{"formula": "Rh3InPbS2", "sg": "R-3m, no. 166", "case": "r2SCAN structure", "xc": "r2SCAN + Boltzmann transport with a constant mean free path", "remark": "this method missed its lab check; the bands' parts of the mean Hall coefficient nearly cancel, so unequal scattering could change even its sign; so anisotropic that a polycrystal's value can lie far from the mean", "apparent carrier conc. n_Hall at 295 K (from magnitude of avg. RH) [×10²² cm⁻³]": 0.667, "carrier Hall mobility normalised to a mean free path of 1 nm at 295 K [cm² V⁻¹ s⁻¹]": 1.98}
{"formula": "Ag3Sb", "sg": "Pmmn, no. 59", "case": "r2SCAN structure, axes a < c < b", "xc": "r2SCAN + Boltzmann transport with a constant mean free path", "remark": "this method missed its lab check; the bands' parts of the mean Hall coefficient nearly cancel, so unequal scattering could change even its sign", "apparent carrier conc. n_Hall at 295 K (from magnitude of avg. RH) [×10²² cm⁻³]": 1.26, "carrier Hall mobility normalised to a mean free path of 1 nm at 295 K [cm² V⁻¹ s⁻¹]": 1.66}
{"formula": "ScRe2", "sg": "P63/mmc, no. 194", "case": "r2SCAN structure", "xc": "r2SCAN with spin–orbit coupling + Boltzmann transport with a constant mean free path", "remark": "the same calculation in r2SCAN missed its lab check; the mean Hall coefficient's sign depends on the scattering that is assumed", "apparent carrier conc. n_Hall at 295 K (from magnitude of avg. RH) [×10²² cm⁻³]": 9.72, "carrier Hall mobility normalised to a mean free path of 1 nm at 295 K [cm² V⁻¹ s⁻¹]": 0.453}
{"formula": "L21 Pd2ScAl", "case": "r2SCAN structure", "xc": "r2SCAN + Boltzmann transport with a constant mean free path", "remark": "this method missed its lab check; the lattice has imaginary phonons at 295 K in one or more functionals", "apparent carrier conc. n_Hall at 295 K (from magnitude of avg. RH) [×10²² cm⁻³]": 4.58, "carrier Hall mobility normalised to a mean free path of 1 nm at 295 K [cm² V⁻¹ s⁻¹]": 1.42}
{"formula": "NiPdTe", "sg": "Pnma", "case": "r2SCAN structure, axes b < c < a", "xc": "r2SCAN + Boltzmann transport with a constant mean free path", "remark": "this method missed its lab check", "apparent carrier conc. n_Hall at 295 K (from magnitude of avg. RH) [×10²² cm⁻³]": 2.86, "carrier Hall mobility normalised to a mean free path of 1 nm at 295 K [cm² V⁻¹ s⁻¹]": 1.32}
{"formula": "Hf2Be17", "sg": "R-3m, no. 166", "case": "r2SCAN structure", "xc": "LAK + Boltzmann transport with a constant mean free path", "remark": "the same calculation in r2SCAN missed its lab check", "apparent carrier conc. n_Hall at 295 K (from magnitude of avg. RH) [×10²² cm⁻³]": 2.22, "carrier Hall mobility normalised to a mean free path of 1 nm at 295 K [cm² V⁻¹ s⁻¹]": 1.54}
{"formula": "C14 Laves phase CsNa2", "sg": "P63/mmc", "case": "r2SCAN structure", "xc": "LAK + Boltzmann transport with a constant mean free path", "remark": "the same calculation in r2SCAN missed its lab check", "apparent carrier conc. n_Hall at 295 K (from magnitude of avg. RH) [×10²² cm⁻³]": 1.04, "carrier Hall mobility normalised to a mean free path of 1 nm at 295 K [cm² V⁻¹ s⁻¹]": 1.62}
{"formula": "Hg3Tl", "sg": "Pm-3m", "case": "r2SCAN structure", "xc": "HSE06 + Boltzmann transport with a constant mean free path", "remark": "the same calculation in r2SCAN missed its lab check", "apparent carrier conc. n_Hall at 295 K (from magnitude of avg. RH) [×10²² cm⁻³]": 1.03, "carrier Hall mobility normalised to a mean free path of 1 nm at 295 K [cm² V⁻¹ s⁻¹]": 4.32}
{"formula": "SrAu5", "sg": "P6/mmm", "case": "r2SCAN structure", "xc": "HSE06 + Boltzmann transport with a constant mean free path", "remark": "the same calculation in r2SCAN missed its lab check", "apparent carrier conc. n_Hall at 295 K (from magnitude of avg. RH) [×10²² cm⁻³]": 2.01, "carrier Hall mobility normalised to a mean free path of 1 nm at 295 K [cm² V⁻¹ s⁻¹]": 2.38}
{"formula": "Ta2Be17", "sg": "R-3m", "case": "r2SCAN structure", "xc": "r2SCAN with spin–orbit coupling + Boltzmann transport with a constant mean free path", "remark": "the same calculation in r2SCAN missed its lab check", "apparent carrier conc. n_Hall at 295 K (from magnitude of avg. RH) [×10²² cm⁻³]": 2.20, "carrier Hall mobility normalised to a mean free path of 1 nm at 295 K [cm² V⁻¹ s⁻¹]": 1.79}
{"formula": "RhIn3", "sg": "P42/mnm, no. 136", "case": "r2SCAN structure", "xc": "r2SCAN + Boltzmann transport with a constant mean free path", "remark": "this method missed its lab check; the bands' parts of the mean Hall coefficient nearly cancel, so unequal scattering could change even its sign", "apparent carrier conc. n_Hall at 295 K (from magnitude of avg. RH) [×10²² cm⁻³]": 1.85, "carrier Hall mobility normalised to a mean free path of 1 nm at 295 K [cm² V⁻¹ s⁻¹]": 0.822}
{"formula": "IrBi2", "sg": "P21/c", "case": "r2SCAN structure, axes b < a < c", "xc": "HSE06 + Boltzmann transport with a constant mean free path", "remark": "the same calculation in r2SCAN missed its lab check; without dispersion, so weakly bound layers or chains may lie too far apart; its Fermi surface is small, so slight doping could change this greatly; so anisotropic that a polycrystal's value can lie far from the mean", "apparent carrier conc. n_Hall at 295 K (from magnitude of avg. RH) [×10²² cm⁻³]": 0.172, "carrier Hall mobility normalised to a mean free path of 1 nm at 295 K [cm² V⁻¹ s⁻¹]": 1.22}
{"formula": "CsCl-type YIn", "case": "r2SCAN structure", "xc": "r2SCAN with spin–orbit coupling + Boltzmann transport with a constant mean free path", "remark": "the same calculation in r2SCAN missed its lab check", "apparent carrier conc. n_Hall at 295 K (from magnitude of avg. RH) [×10²² cm⁻³]": 1.01, "carrier Hall mobility normalised to a mean free path of 1 nm at 295 K [cm² V⁻¹ s⁻¹]": 2.73}
{"formula": "Mg2Ru5B4", "sg": "Pbam, no. 55", "case": "r2SCAN structure, axes c < a < b", "xc": "PBEsol + Boltzmann transport with a constant mean free path", "remark": "the same calculation in r2SCAN missed its lab check; so anisotropic that a polycrystal's value can lie far from the mean", "apparent carrier conc. n_Hall at 295 K (from magnitude of avg. RH) [×10²² cm⁻³]": 3.33, "carrier Hall mobility normalised to a mean free path of 1 nm at 295 K [cm² V⁻¹ s⁻¹]": 1.08}
{"formula": "SrAg", "sg": "Pnma, no. 62", "case": "r2SCAN structure, axes b < c < a", "xc": "PBEsol + Boltzmann transport with a constant mean free path", "remark": "the same calculation in r2SCAN missed its lab check", "apparent carrier conc. n_Hall at 295 K (from magnitude of avg. RH) [×10²² cm⁻³]": 8.55, "carrier Hall mobility normalised to a mean free path of 1 nm at 295 K [cm² V⁻¹ s⁻¹]": 0.336}
{"formula": "LiRhAl2", "sg": "Fm-3m, no. 225", "case": "r2SCAN structure", "xc": "r2SCAN with spin–orbit coupling + Boltzmann transport with a constant mean free path", "remark": "the same calculation in r2SCAN missed its lab check", "apparent carrier conc. n_Hall at 295 K (from magnitude of avg. RH) [×10²² cm⁻³]": 10.6, "carrier Hall mobility normalised to a mean free path of 1 nm at 295 K [cm² V⁻¹ s⁻¹]": 0.701}
{"formula": "Pd3Pb", "sg": "Pm-3m", "case": "r2SCAN structure", "xc": "r2SCAN with spin–orbit coupling + Boltzmann transport with a constant mean free path", "remark": "the same calculation in r2SCAN missed its lab check", "apparent carrier conc. n_Hall at 295 K (from magnitude of avg. RH) [×10²² cm⁻³]": 0.0763, "carrier Hall mobility normalised to a mean free path of 1 nm at 295 K [cm² V⁻¹ s⁻¹]": 10.4}
{"formula": "YB2C2", "sg": "P4/mbm", "case": "r2SCAN structure", "xc": "HSE06 + Boltzmann transport with a constant mean free path", "remark": "the same calculation in r2SCAN missed its lab check", "apparent carrier conc. n_Hall at 295 K (from magnitude of avg. RH) [×10²² cm⁻³]": 2.31, "carrier Hall mobility normalised to a mean free path of 1 nm at 295 K [cm² V⁻¹ s⁻¹]": 1.83}
{"formula": "LaPtGe", "sg": "I41md, no. 109", "case": "r2SCAN structure", "xc": "LAK + Boltzmann transport with a constant mean free path", "remark": "the same calculation in r2SCAN missed its lab check", "apparent carrier conc. n_Hall at 295 K (from magnitude of avg. RH) [×10²² cm⁻³]": 2.79, "carrier Hall mobility normalised to a mean free path of 1 nm at 295 K [cm² V⁻¹ s⁻¹]": 1.00}
{"formula": "SrPtAs", "sg": "P63/mmc", "case": "r2SCAN structure", "xc": "HSE06 + Boltzmann transport with a constant mean free path", "remark": "the same calculation in r2SCAN missed its lab check; so anisotropic that a polycrystal's value can lie far from the mean", "apparent carrier conc. n_Hall at 295 K (from magnitude of avg. RH) [×10²² cm⁻³]": 1.11, "carrier Hall mobility normalised to a mean free path of 1 nm at 295 K [cm² V⁻¹ s⁻¹]": 3.62}
{"formula": "Nb3Si2", "sg": "P4/mbm, no. 127", "case": "r2SCAN structure", "xc": "LAK + Boltzmann transport with a constant mean free path", "remark": "the same calculation in r2SCAN missed its lab check", "apparent carrier conc. n_Hall at 295 K (from magnitude of avg. RH) [×10²² cm⁻³]": 2.64, "carrier Hall mobility normalised to a mean free path of 1 nm at 295 K [cm² V⁻¹ s⁻¹]": 1.80}
{"formula": "L12 Pt3Al", "case": "r2SCAN structure", "xc": "r2SCAN + Boltzmann transport with a constant mean free path", "remark": "this method missed its lab check; the lattice has imaginary phonons at 295 K in one or more functionals", "apparent carrier conc. n_Hall at 295 K (from magnitude of avg. RH) [×10²² cm⁻³]": 3.18, "carrier Hall mobility normalised to a mean free path of 1 nm at 295 K [cm² V⁻¹ s⁻¹]": 1.99}
{"formula": "BaPtAs2", "sg": "Cmcm, no. 63", "case": "r2SCAN structure, axes c < a < b", "xc": "HSE06 + Boltzmann transport with a constant mean free path", "remark": "the same calculation in r2SCAN missed its lab check; so anisotropic that a polycrystal's value can lie far from the mean", "apparent carrier conc. n_Hall at 295 K (from magnitude of avg. RH) [×10²² cm⁻³]": 2.21, "carrier Hall mobility normalised to a mean free path of 1 nm at 295 K [cm² V⁻¹ s⁻¹]": 1.25}
{"formula": "HfAu", "sg": "P4/nmm, no. 129", "case": "r2SCAN structure", "xc": "r2SCAN + Boltzmann transport with a constant mean free path", "remark": "this method missed its lab check", "apparent carrier conc. n_Hall at 295 K (from magnitude of avg. RH) [×10²² cm⁻³]": 9.53, "carrier Hall mobility normalised to a mean free path of 1 nm at 295 K [cm² V⁻¹ s⁻¹]": 0.447}